With PBEsol, we obtain for the (101) surface of VCu2 [I4/mmm] (9.8 Å film) a DOS within ~0.2 eV of E_F of 0.957 states/eV per atom.

Calculations on neutral antisite carbon on the nickel sublattice in hexagonal Ni₃C [P6₃22] (supercell size: 24 atoms, chemical potential limit: Ni-rich) with HSE06 (remark: doubtful: it includes the strain energy of another functional's geometry) yield an E_f of 2.52 eV.

With MACE-MPA-0 (machine-learned potential), we obtain for hexagonal LaIrSb [P6̄2m] a compression modulus of 100 GPa.

Calculations on a sheet of monoclinic RhClI₂ [C2/m] (thickness 1 layer) with r2SCAN+D3(BJ) yield an ionization potential of 6.01 eV.

Calculations on the orthorhombic Ru₂PtCuAl₂(100) surface [Cmmm] (8.3-Å-thick slab) with LDA yield a calculated energy band gap of 0.00 eV.

Calculations on a neutral niobium vacancy (5-fold site) in triclinic LuAlNb₂O₈ [P1] (36-site supercell) with r²SCAN yield a total spin moment per cell of 5 Bohr magnetons and a highest spin moment of any atom of 1.308 Bohr magnetons.

With HISS, we obtain for L12 Pd₃Sn a calculated energy of the lowest unoccupied state relative to the highest occupied state of 0.000 eV.

With r2SCAN0, we obtain for zircon (ZrSiO₄) a calculated maximum bandgap in the neighbourhood of the Fermi energy of 7.617 eV and a calculated energy of the lowest unoccupied state relative to the highest occupied state of 7.617 eV. In experiments on it, the band gap is 6.5 eV (body-centred tetragonal, approximate).